Simulation summary

We ran PBE0@PBE on a (001)-oriented surface of GeSiO₄ (space group P-42₁m) (11.2 Å film) and found that its electron affinity is 4.42 eV.